Calculated properties

gas-phase reaction FeF2 → FeF + F; ωB97M(2)//PBE0-D3(BJ) (remark: a ground state's spin is unsure); DH_298 (bond dissociation enthalpy) 551.3 kJ/mol